formula, case, method, remark, "core-level C 1s binding energy (from the Fermi level, calibrated to one measured line) [eV]"
"clean NiSi(010) (Pnma setting, b the shortest axis)", "C atom (bonded to H and 2 C, and to Ni of the surface; one of 2 alike) of intact adsorbed MgCp2, adsorbed at an areal density of 0.89/nm²", r2SCAN ΔSCF on r2SCAN+rVV10 geometries, "its lab check passed, but had no case like this; the thin slab distorts; the surface is metastable, as it has a lower form; partly dissociated, with a bond stretched by over 18%; at best metastable, as a reacted form is lower", 284.23